Bi2Sb2Te5Se [Cm] by PBE+D3(BJ) => mean atomic volume 31.7 Å³/atom
BaBe$_{3}$O$_{4}$ [#190], neutral vacant Be site (Va$_\text{Be}$) (4-fold site), 64-atom simulation cell, with respect to the elemental phases by DFT (r2SCAN) (remark: doubtful: it includes the strain energy of another functional's geometry) => formation energy 8.66 eV
brucite H$_{2}$MgO$_{2}$, 2D form, 3L by HSE06@PBE => EA 0.85 eV
Al$_{2}$Th [#227], substitutional Ni on the Al site (Ni$_\text{Al}$), 1/16 substitution by DFT (r2SCAN) => substitutional energy 0.09 eV